According to SevenNet-0 (machine-learned potential), CoPdNi4 [Cmmm, no. 65] has a bulk modulus of 234 GPa.
According to PBEsol, InGaNSb [Pmn21] has a bulk modulus of 76 GPa.
According to SevenNet-l3i5 (machine-learned potential), Sr3Mg3Sn2O [P1, no. 1] has a bulk modulus of 25 GPa.
According to PBEsol, Fe6InGaB [P-6] has a bulk modulus of 154 GPa.
At the MACE-MPA-0 (machine-learned potential) level, YNbO4 [P2/c, no. 13] shows a bulk modulus of 143 GPa.
At the PET-MAD-S 1.6 (machine-learned potential) level, Pb3S2Se [P21/m, no. 11] shows a bulk modulus of 53 GPa.
According to EAM (force field), FeNi4Al [C2/m, no. 12] has a bulk modulus of 111 GPa.
At the EAM (force field) level, Pd2Ag7 [P-31m, no. 162] shows a bulk modulus of 110 GPa.